{"formula": "BaMn2O9P2", "sg": "C2", "xc": "r2SCAN+U and HSE06", "largest clamped film e31f [C/m²]": 0.45, "largest harvesting figure [GPa]": 2.6}